{"formula": "AlW6Si", "sg": "#200", "xc": "rMS-RPBEl", "mean atomic volume [A^3/atom]": 15.1}
{"formula": "TiZn2Si", "sg": "P4/mmm", "case": "-2% biaxial strain in the (001) plane", "xc": "rSCAN", "mean atomic volume [A^3/atom]": 13.7}
{"formula": "RuInLiH6", "sg": "#149", "xc": "r²SCAN", "mean atomic volume [A^3/atom]": 9.9}
{"formula": "Pb3Sn2S2Se3", "sg": "R3m", "case": "-0.5% biaxial strain in the (11-20) plane", "xc": "SevenNet-0 (machine-learned potential)", "mean atomic volume [A^3/atom]": 27.9}